First-principles data

1. ordered W0.5Mo0.5Se2, 2D sheet, strained +2% along both in-plane axes: GFN1-xTB (tight binding) strain energy 8.289 meV atom⁻¹, avg. in-plane σ_2D (tension > 0) 2.017 N/m